[SOGGA] Sb2Se in P-3m1, neutral interstitial selenium (Se_i), 36-atom supercell, Se-rich conditions (remark: doubtful: it includes the strain energy of another functional's geometry): defect formation enthalpy ΔHf = 1.04 eV
[r²SCAN] Mn3Rb2Se4 in Ibam, neutral manganese monovacancy (V_Mn) (site 1 of 2), 36-atom supercell, referenced to the pure elements (remark: not the ground state): defect formation enthalpy ΔHf = 2.47 eV